With PBE0, we obtain for AuLuSSrTe2 in Cmcm, no. 63 a calculated electronic band gap of 2.11 eV.